Calculated properties

1. orthorhombic Ta$_{2}$AsP (010) [Imm2], 10.2 Å thick film: DFT-PBEsol nearest-neighbor distance averaged over all atoms 2.515 Å, slab thickness between the outermost nuclei 8.840 Å, shortest interatomic distance 2.460 Å
2. CsCl-type AlFe (110), 8.1 Å thick film: PBE+rVV10L total magnetic moment per atom 0.70 μB per atom
3. orthorhombic MoB$_{4}$ (110) [Immm], 12.6 Å thick film: PET-OMAD-S (machine-learned potential) surface energy 2.28 J m-2
4. rhombohedral perovskite AlBiO$_{3}$: DFT-PBEsol C$_{44}$ 68.95 GPa
5. polar orthorhombic HfO$_{2}$ (100) [Pca2$_{1}$], 10.4 Å thick film: RPBE (remark: doubtful: it includes the strain energy of another functional's geometry) surface energy 0.82 J m-2
6. Ta2WMo2 [C2/m], (100) surface, 19.4 Å film: DFT (r2SCAN) calculated E$_{g}$ 0.00 eV
7. trigonal ZnCdO$_{2}$ [P3m1], $\mathrm{N_{O}}$ defect (next to 4 Zn), 1-in-16 replacement: hybrid DFT (HSE06) total spin magnetic moment of the cell 1.012 Bohr magnetons, maximum site-projected spin moment 0.441 Bohr magnetons
8. tetragonal AuAl$_{2}$ [I4/mcm], $\mathrm{V_{Al}}^{0}$ defect, 24-atom supercell: DFT (r2SCAN) N(E) within ~0.4 eV of E$_{F}$ 0.343 states/eV per atom